- methylated amorphous SiO<sub>2</sub> with 2.8 Si-CH<sub>3</sub>/nm² and 1.4 OH/nm² (model of SiOCH), inhibitor layer of tris(dimethylamino)(methyl)silane (bound by SiMe(NMe2)3 + H* → SiC5H15N2* + C2H7N), 1.45 nm² cell: rev-vdW-DF2//r2SCAN+rVV10 (remark: r2SCAN+rVV10 missed its lab check on layers' densities and losses; another form might fill its gaps; one patch of a glass that a learned potential made; the slab may have a lower form) coverage at saturation, defined by site exhaustion or by further molecules gaining over 0.5 eV less than the first 0.7 molecules per nm²
- low-density non-crystalline InGaZnO<sub>4</sub> (mass density 5.53 g/cm³), O atom (bonded to 3 In and 1 Zn; 2.27 Å from the defect) at an O vacancy (charge +2; the missing O was bonded to 2 In, 1 Ga and 1 Zn; nearest metals Ga at 2.0 Å, Zn at 2.0 Å, In at 2.2 Å, In at 2.7 Å and In at 2.8 Å): r2SCAN (remark: such values missed their lab check; a learned potential made the glass) ¹⁷O C_Q 2.21 MHz, quadrupolar asymmetry parameter η<sub>Q</sub> 0.61